Calculated properties

* silicon-doped InAlP2 (P-4m2) with [Si_In] = 1.4×10²¹ cm⁻³ (12.5% of that sublattice), long-range-ordered alloy, regularly spaced neutral dopants, constrained to the pristine r2SCAN cell, no SO coupling: TASK on r2SCAN geometries (remark: not checked against measurements) rigid-band E_F − E_CBM of the pure host at equal electron concentration 0.275 eV, D(E_F) for rigid bands of the pure host at matched electron density 6.9e+21 per eV per cm³
* IrSi (space group Pnma), Rh migration by the vacancy mechanism, starting from Rh on Si's site and a vacancy of Si, whose lowest pair has Rh moved to Ir's site, axes b < a < c: PBEsol on r2SCAN geometries (remark: the same calculation in r2SCAN missed its lab check; an upper bound) E_a for diffusion at constant c_v 0.34 eV